Simulation summary

With PBEsol ΔSCF on r²SCAN+rVV10 geometries, we obtain for a C atom (bonded to 3 H and N; one of 8 alike) of intact adsorbed Hf(NMe2)4 on fluorinated monoclinic HfO2(001), with 7.6 bridging F per nm² (coverage 0.95 per nm²) (remark: its lab check passed, but had no case like this; one of several forms of this termination; the surface is metastable, as it has a lower form) a C 1s BE (vs. E_vac of the adsorbate-free surface, one-point calibration to experiment) of 290.74 eV.
With HSE06 ΔSCF on r²SCAN+rVV10 geometries, we obtain for a C atom (bonded to 3 H and C; one of 2 alike) of intact adsorbed iPrOH on pristine GaN(10-10) (adsorbate coverage of 1.01 per nm²) (remark: its lab check passed, but had no case like this; at best metastable, as a reacted form is lower) a C 1s BE (vs. E_vac of the adsorbate-free surface, one-point calibration to experiment) of 290.00 eV.